Calculated properties

DFT-r2SCAN predicts that Na3Cd2OsO6 [C2/m] has an abs(m_spin) on Os (SOC) of 1.37 μB.